Computed values

Task: estimate the GGA-PBEsol result for Rh_3/θ-TaN(0001) with 1 ML NH occupying the next N sites (remark: an idealized termination; the same calculation in r2SCAN+rVV10 missed its lab check; reactions weren't searched for, so a lower one may exist).
Answer: energy of a form that breaks surface bonds, relative to the lowest intact form -1.18 eV

Task: estimate the r²SCAN+rVV10 result for a 6-atom iridium nucleus on the clean monoclinic HfO2(-111) surface (remark: this method missed its lab check; reactions weren't searched for, so a lower one may exist).
Answer: energy of a form that breaks surface bonds, relative to the lowest intact form -0.29 eV

Q: What does r²SCAN+rVV10 give for a supported Cu_5 cluster on (2×1) Si(100) with a non-alternating OH/H termination (one of each per dimer, OH on one side of the row only) (remark: this method missed its lab check; reactions weren't searched for, so a lower one may exist)?
A: The energy of a form that breaks surface bonds, relative to the lowest intact form is -0.79 eV.

Task: estimate the r²SCAN+rVV10 result for Ir_5 supported on α-cristobalite SiO2(101) at a surface NH2 coverage of 4.9 nm⁻² (remark: the surface is metastable, as it has a lower form; this method missed its lab check; reactions weren't searched for, so a lower one may exist).
Answer: energy of a form that breaks surface bonds, relative to the lowest intact form -0.93 eV

Q: What does r²SCAN+rVV10 give for a 5-atom Pt cluster on TiN(111), with a full layer of O in the places of the next N (remark: an idealized termination; this method missed its lab check; reactions weren't searched for, so a lower one may exist)?
A: The energy of a form that breaks surface bonds, relative to the lowest intact form is -1.03 eV.

Q: What does r²SCAN+rVV10 give for a 4-atom Ru nanocluster on a single-layer 1T-PtSe2 nanosheet (remark: this method missed its lab check; reactions weren't searched for, so a lower one may exist)?
A: The energy of a form that breaks surface bonds, relative to the lowest intact form is -3.85 eV.

Q: What does r²SCAN+rVV10 give for a cluster of 6 platinum atoms on a bare (10-10)-oriented wurtzite ZnO substrate (remark: this method missed its lab check; reactions weren't searched for, so a lower one may exist)?
A: The energy of a form that breaks surface bonds, relative to the lowest intact form is -0.26 eV.